hafnon (hafnium silicate), vanadium-for-Hf substitution, charge 0, spin 1/2, about D2d symmetry, nucleus: V with 8 O at 2.05 to 2.17 Å, part of the defect and with the most spin by r2SCAN on HSE06 geometries (remark: transition-metal guests' couplings missed their lab check; the orbital term is left out, and may be large) => A_iso(⁵¹V) -129 MHz, A_dip(⁵¹V) (A∥ = A_iso + 2A_dip) -102 MHz
4H-silicon carbide (space group P63mc, No. 186), complex of a Mg-for-Si substitution and a vanadium-for-Si substitution, 4H polytype, charge +1, spin 1, on the hexagonal site of Si and the quasi-cubic site of Si, about Cs symmetry, nucleus: V with 4 C at 1.82 to 1.97 Å, part of the defect, 3.82 Å from the atom with the most spin by r2SCAN on HSE06 geometries (remark: transition-metal guests' couplings missed their lab check) => A_iso(⁵¹V) 1.75 MHz, A_dip(⁵¹V) (A∥ = A_iso + 2A_dip) 0.47 MHz